| crystal | symmetry | case | method | result |
|---|---|---|---|---|
| InGaSSe | - | isolated sheet | PBEsol | mean in-plane stiffness (2D Young's modulus) 62.12 N/m |
| ordered Mo₀.₅W₀.₅O₃ | P4/mmm | +1% biaxial strain in the (001) plane | HSE06@PBE | calculated minimum vertical band gap 1.741 eV |